Computed values

orthorhombic Cu₇Co₅ (Cmmm, no. 65) by hybrid DFT (HSE06) => electronic density of states near the Fermi level (within about 0.4 eV) 0.261 states/eV per atom, electron spin polarization in an energy window around E_F -18.85 %, largest single-site spin moment (m_max) 2.195 μ_B
cubic Cd₃Pu (Pm-3m, no. 221) by DFT (r2SCAN) (remark: not the ground state) => electronic density of states near the Fermi level (within about 0.4 eV) 1.657 states/eV per atom, largest single-site spin moment (m_max) 5.574 μ_B
trigonal Sn₂Ta₂S₇Se (P3m1, no. 156), at 0.5 GPa by r2SCAN+D3(BJ)-ATM+SOC => electronic density of states near the Fermi level (within about 0.4 eV) 0.304 states/eV per atom
tetragonal PbRh₂Cr (I4/mmm, no. 139) by rSCAN => electronic density of states near the Fermi level (within about 0.4 eV) 0.511 states/eV per atom, largest single-site spin moment (m_max) 3.019 μ_B
HfZrTi2Nb4Ge4 (Amm2), at 16 GPa by DFT (LDA) => electronic density of states near the Fermi level (within about 0.4 eV) 0.504 states/eV per atom
monoclinic Lu₂Br₅ (P2₁/m, no. 11), +1.5% uniaxial strain along [010] by rVV10 (remark: doubtful: the average over energy may be far from the value at the Fermi level itself, and can even change the other way) => electronic density of states near the Fermi level (within about 0.4 eV) 0.370 states/eV per atom
In5AsAlP7 (R3m), -1% biaxial strain in the (0001) plane by OFR2 => electronic density of states near the Fermi level (within about 0.4 eV) 0.162 states/eV per atom
Mo4Rh8Co3Ru (Cm) by BEEF-vdW => electronic density of states near the Fermi level (within about 0.4 eV) 0.815 states/eV per atom, electron spin polarization in an energy window around E_F -1.91 %, largest single-site spin moment (m_max) 1.127 μ_B
orthorhombic MnCuSrGe₂ (F222, no. 22), I-4m2 order by DFT (r2SCAN) => electronic density of states near the Fermi level (within about 0.4 eV) 0.291 states/eV per atom, electron spin polarization in an energy window around E_F 17.96 %, largest single-site spin moment (m_max) 3.911 μ_B
SrRuCoO6 (P-31m) by BEEF-vdW => electronic density of states near the Fermi level (within about 0.4 eV) 0.560 states/eV per atom, electron spin polarization in an energy window around E_F -33.36 %, largest single-site spin moment (m_max) 1.078 μ_B
monoclinic Ni₅Pd (C2/m, no. 12), no spin by DFT (r2SCAN) => electronic density of states near the Fermi level (within about 0.4 eV) 2.197 states/eV per atom
Ti2SSe3 (P-1) by r2SCAN+D3(BJ) => electronic density of states near the Fermi level (within about 0.4 eV) 0.232 states/eV per atom